Calculated properties

PBEsol with the coupling to phonons run on La7Lu in Fm-3m finished: electronic specific heat coefficient γ = 56.87 mJ/(mol K²)
PBEsol with the coupling to phonons run on CuRhZr4 in I422 finished: electronic specific heat coefficient γ = 34.65 mJ/(mol K²)
PBEsol with the coupling to phonons run on Au2BeGaPb in P4/nmm finished: electronic specific heat coefficient γ = 11.04 mJ/(mol K²)
PBEsol with the coupling to phonons run on Sc2Tc in I4/mmm finished: electronic specific heat coefficient γ = 14.33 mJ/(mol K²)
PBEsol with the coupling to phonons run on CoLiTe2 in P-3m1 finished: electronic specific heat coefficient γ = 4.87 mJ/(mol K²)
PBEsol with the coupling to phonons run on Li2Cu3Si in R-3m finished: electronic specific heat coefficient γ = 7.62 mJ/(mol K²)
PBEsol with the coupling to phonons run on michenerite (BiPdTe) finished: electronic specific heat coefficient γ = 4.76 mJ/(mol K²)
PBEsol with the coupling to phonons run on HgSr in Pm-3m finished: electronic specific heat coefficient γ = 3.97 mJ/(mol K²)